First-principles data

1. TiTaAl4 [Amm2], Ga substituting for Al (site 3 of 4), 1 in 24: PET-OMat-S (machine-learned potential) ΔE_sub 0.15 eV
2. Ba3TaTi2O9 [P2/m], Bi substituting for Ti, 1 in 4: PBEsol (remark: doubtful) ΔE_sub 6.45 eV
3. ReHfS2Se2 [P-6m2], arsenic on the sulfur site, 1 out of 8: PBE+D3(BJ) ΔE_sub 0.40 eV
4. ZrHfCN [P4/mmm], titanium on the hafnium site, 1 out of 8: PBE ΔE_sub 0.59 eV
5. Sc5YN6 [P2/m], indium on the scandium site (site 1 of 3), 1 out of 10: PBEsol ΔE_sub 4.76 eV
6. IrRu [R-3m], silver on the iridium site, 1 out of 16: PBE ΔE_sub 1.88 eV
7. L12 Pd3Ti, hafnium on the titanium site, 1 out of 8: PBEsol ΔE_sub -0.86 eV
8. Mg5Ge [R32], cadmium on the magnesium site (next to 3 Ge and 9 Mg), 1 out of 20: RPBE (remark: doubtful: it includes the strain energy of another functional's geometry) ΔE_sub -0.16 eV
9. Al3NPAs [P3m1], Si substituting for P, 1 in 4: PBE (remark: doubtful: it includes the strain energy of another functional's geometry) ΔE_sub 2.34 eV
10. beta-TaNO [P2_1/c], fluorine on the oxygen site, 1 out of 8: PBE ΔE_sub 0.63 eV
11. ordered Sn0.375Si0.625 [P1], antimony on the silicon site (site 4 of 5), 1 out of 20: r2SCAN (remark: doubtful: it includes the strain energy of another functional's geometry) ΔE_sub 0.28 eV
12. ordered Ge1.5Si1.5N4 [P-6], oxygen on the nitrogen site (next to 1 Ge and 2 Si), 1 out of 24: WC (remark: doubtful: it includes the strain energy of another functional's geometry) ΔE_sub 0.02 eV
13. In2GeSiO7 [Cm], N substituting for O (site 3 of 5), 1 in 21: PBEsol ΔE_sub 5.04 eV
14. CrWS2Se2 [P3m1], nitrogen on the sulfur site (next to 3 Cr), 1 out of 8: LDA (remark: doubtful: it includes the strain energy of another functional's geometry) ΔE_sub 1.14 eV
15. CuPt-ordered In0.5Ga0.5As, mercury on the indium site, 1 out of 7: optB88-vdW (remark: doubtful: it includes the strain energy of another functional's geometry) ΔE_sub 1.29 eV
16. B2AlAsSb2 [P3m1], selenium on the antimony site (4-fold site), 1 out of 8: MACE-MPA-0 (machine-learned potential) ΔE_sub 0.19 eV